Computed values

| Crystal | Symmetry | Case | Method | Remark | Result |
|---|---|---|---|---|---|
| LaThPt4Si4 | #12 | Al_{Si} (site 2 of 2), 1 out of 12 | MS-PBEl | doubtful: the cells may differ in a second way, such as a distortion that only some of them made, so their differences needn't come from the stated change | D(E) averaged from about 0.4 eV below to about 0.4 eV above E_F 0.453 states/eV per atom |
| Ni3Cu4 | #139 | - | BEEF-vdW | - | D(E) averaged from about 0.4 eV below to about 0.4 eV above E_F 0.920 states/eV per atom; spin polarisation near the Fermi level -26.32 %; highest spin moment of any atom 0.413 μ_B |
| Hf3Si2 | #127 | Nb_{Si}, 1 out of 12 | r2SCAN+SOC | - | D(E) averaged from about 0.4 eV below to about 0.4 eV above E_F 0.598 states/eV per atom |
| Sc4RuIr3 | #139 | Hf_{Sc}, 1 out of 16 | r2SCAN+SOC | - | D(E) averaged from about 0.4 eV below to about 0.4 eV above E_F 0.246 states/eV per atom |
| Co6PdNi | P3m1 | - | mBEEF | - | D(E) averaged from about 0.4 eV below to about 0.4 eV above E_F 0.807 states/eV per atom; spin polarisation near the Fermi level -65.04 %; highest spin moment of any atom 1.960 μ_B |
| zirconium disilicide | #15 | Cd_{Zr}, 1 out of 10 | GGA-PBEsol | - | D(E) averaged from about 0.4 eV below to about 0.4 eV above E_F 0.249 states/eV per atom |
| CaZr3N4 | P63/mmc | neutral Zr vacancy (site 2 of 2), 48-atom cell | HSE06 hybrid DFT | - | D(E) averaged from about 0.4 eV below to about 0.4 eV above E_F 0.176 states/eV per atom |
| CaPtPdGa2 | P4/nmm | neutral Ga-on-Ca antisite, 30-atom cell | GGA-PBEsol | - | D(E) averaged from about 0.4 eV below to about 0.4 eV above E_F 0.408 states/eV per atom |
| LaY3As4 | #65 | neutral Y_{La}, periodic cell with 32 atoms | GGA-PBEsol | - | D(E) averaged from about 0.4 eV below to about 0.4 eV above E_F 0.135 states/eV per atom |
| LaNi2In | #194 | - | HSE06 hybrid DFT | - | D(E) averaged from about 0.4 eV below to about 0.4 eV above E_F 0.555 states/eV per atom |
| Sc6PdSi2 | P31m | - | HSE03 | doubtful: the cell's symmetry or starting geometry may have kept it from a lower structure | D(E) averaged from about 0.4 eV below to about 0.4 eV above E_F 1.010 states/eV per atom |
| NbWIrO9 | P3 | neutral Nb interstitial, 36-atom cell | r2SCAN meta-GGA | - | D(E) averaged from about 0.4 eV below to about 0.4 eV above E_F 0.352 states/eV per atom |
| Ba2Pt4InSn | #164 | neutral Sn_{Pt} (next to 3 Pt and 3 Sn), periodic cell with 32 atoms | MVS | - | D(E) averaged from about 0.4 eV below to about 0.4 eV above E_F 0.425 states/eV per atom |
| Sc7P3 | #186 | neutral Vac_{Sc} (site 1 of 3), periodic cell with 40 atoms | GGA-PBEsol | - | D(E) averaged from about 0.4 eV below to about 0.4 eV above E_F 1.025 states/eV per atom |
| HfSnPt2Se8 | P-1 | Ta substituting for Sn, 1 in 4 | mTASK | - | D(E) averaged from about 0.4 eV below to about 0.4 eV above E_F 0.140 states/eV per atom |
| ordered NbAs0.125P0.875 | #38 | - | HSEsol | - | D(E) averaged from about 0.4 eV below to about 0.4 eV above E_F 0.156 states/eV per atom |
| Nb2RhAu2 | #71 | neutral Vac_{Rh}, periodic cell with 35 atoms | HSE06 hybrid DFT | - | D(E) averaged from about 0.4 eV below to about 0.4 eV above E_F 0.618 states/eV per atom |
| Hf11WO3 | #1 | distant dopant pair | HSE06 hybrid DFT | - | D(E) averaged from about 0.4 eV below to about 0.4 eV above E_F 0.448 states/eV per atom |
| Ta4CuTe4Se4 | #216 | neutral Se_{Te}, periodic cell with 52 atoms | r2SCAN meta-GGA | - | D(E) averaged from about 0.4 eV below to about 0.4 eV above E_F 0.681 states/eV per atom |
| Zn3Ga2Ge3N8 | #35 | - | r2SCAN+SOC | - | D(E) averaged from about 0.4 eV below to about 0.4 eV above E_F 0.034 states/eV per atom |
| TaRu3 | P63/mmc | - | GGA-PBEsol | - | D(E) averaged from about 0.4 eV below to about 0.4 eV above E_F 1.129 states/eV per atom |
| Ti2Sn | P63/mmc | Nb substituting for Ti (14-fold site), 1 in 24 | r2SCAN+SOC | - | D(E) averaged from about 0.4 eV below to about 0.4 eV above E_F 0.801 states/eV per atom |
| Ru3Rh2CoAl6 | #71 | - | r2SCAN+rVV10 | - | D(E) averaged from about 0.4 eV below to about 0.4 eV above E_F 0.369 states/eV per atom |
| Sc2AgGa | #225 | neutral Ag_{Sc}, periodic cell with 32 atoms | GGA-PBEsol | - | D(E) averaged from about 0.4 eV below to about 0.4 eV above E_F 0.788 states/eV per atom |